{"compound": "adsorbate-free Ru (0001) facet", "system": "surface Ru atom (bonded to 9 Ru, and to 2 C of the adsorbate; level with the adsorbate-free surface's top heavy atom; one of 2 alike) beside intact adsorbed Ru(EtCp)2, adsorbate coverage of 0.99 per nm²", "method": "r²SCAN ΔSCF on r²SCAN+rVV10 geometries", "remark": "its lab check passed, but had no case like this; at best metastable, as a reacted form is lower", "E_B(Ru 3d5/2) (E_F = 0, calibrated to one experimental line) [eV]": 279.70, "Ru 3d5/2 core-level shift with respect to the substrate line [eV]": -0.29, "initial-state contribution to the Ru 3d5/2 core-level shift relative to the substrate peak [eV]": -0.25, "final-state contribution to the Ru 3d5/2 core-level shift relative to the substrate peak [eV]": -0.04}